titanium vanadium platinum nitride (Ti2VPtN) [P4/mmm], -1% biaxial strain in the (110) plane; r²SCAN; out-of-plane strain normal to (110) 0.754 %